{"formula": "Cu3InO2", "sg": "R-3m", "case": "at a pressure of 7.5 GPa", "xc": "PET-OMat-S (machine-learned potential)", "lowest optical phonon frequency at Γ (imaginary shown as negative) [1/cm]": 68.38}
{"formula": "AlCu2Ni", "sg": "F-43m", "case": "at a pressure of 1.5 GPa", "xc": "EAM (force field)", "lowest optical phonon frequency at Γ (imaginary shown as negative) [1/cm]": 173.8}
{"formula": "Al2RuCo", "sg": "P4/mmm", "case": "+3% axial strain in the [001] direction", "xc": "GGA-PBEsol", "lowest optical phonon frequency at Γ (imaginary shown as negative) [1/cm]": 178.5}
{"formula": "Mg3SSe2", "sg": "Imm2", "xc": "DFT-LDA", "remark": "doubtful", "lowest optical phonon frequency at Γ (imaginary shown as negative) [1/cm]": 38.91}
{"formula": "CsCl (caesium chloride)", "sg": "Pm-3m", "case": "-4.5% (110) biaxial strain, out-of-plane dimension fixed", "xc": "DFT-LDA", "lowest optical phonon frequency at Γ (imaginary shown as negative) [1/cm]": 124.0, "average ε_∞": 3.371, "expt.": "unstrained CsCl (CsCl type, Pm-3m): electronic permittivity = 2.6 (infrared reflectivity oscillator fit)"}
{"formula": "GaTe (gallium monotelluride)", "case": "2D sheet, +0.75% equibiaxial in-plane strain", "xc": "MACE-MPA-0+D3(BJ) (machine-learned potential)", "lowest optical phonon frequency at Γ (imaginary shown as negative) [1/cm]": 44.67}
{"formula": "Ga4Ni3", "sg": "C2/m", "xc": "PET-OMat-S (machine-learned potential)", "lowest optical phonon frequency at Γ (imaginary shown as negative) [1/cm]": 81.51}
{"formula": "WN (tungsten mononitride)", "sg": "P63mc", "xc": "vdW-DF", "lowest optical phonon frequency at Γ (imaginary shown as negative) [1/cm]": 85.07}
{"formula": "In5GaN6", "sg": "Amm2", "xc": "PET-MAD-S 1.6 (machine-learned potential)", "lowest optical phonon frequency at Γ (imaginary shown as negative) [1/cm]": -276.2}
{"formula": "hexagonal zinc monosulfide", "case": "+1.6% axial strain in the [11-20] direction", "xc": "PET-OMAD-S (machine-learned potential)", "lowest optical phonon frequency at Γ (imaginary shown as negative) [1/cm]": 70.10}
{"formula": "Mn2Mg2N", "sg": "P4/mmm", "xc": "PET-OMat-S (machine-learned potential)", "remark": "not the ground state", "lowest optical phonon frequency at Γ (imaginary shown as negative) [1/cm]": 100.3}
{"formula": "Lu2O3 (lutetium sesquioxide)", "sg": "P-3m1", "xc": "DFT-LDA", "lowest optical phonon frequency at Γ (imaginary shown as negative) [1/cm]": 110.5, "average ε_∞": 4.397, "expt.": "Lu2O3 (Ia-3): electronic permittivity = 4"}
{"formula": "MoTi2N3", "sg": "P-3m1", "xc": "PET-MAD-S 1.6 (machine-learned potential)", "lowest optical phonon frequency at Γ (imaginary shown as negative) [1/cm]": 139.7}
{"formula": "ordered Cd0.75Zn0.25Te", "sg": "P3m1", "xc": "PET-OMat-S (machine-learned potential)", "lowest optical phonon frequency at Γ (imaginary shown as negative) [1/cm]": 25.16}
{"formula": "ZnSnPBi", "sg": "Pmm2", "xc": "MACE-MPA-0 (machine-learned potential)", "lowest optical phonon frequency at Γ (imaginary shown as negative) [1/cm]": 17.54}
{"formula": "NaGe2N3", "sg": "Cmc21", "case": "-2.25% axial strain in the [010] direction", "xc": "GGA-PBE", "lowest optical phonon frequency at Γ (imaginary shown as negative) [1/cm]": 144.7, "average ε_∞": 5.142, "long-wavelength refractive index n_∞ averaged over polarisation directions": 2.268}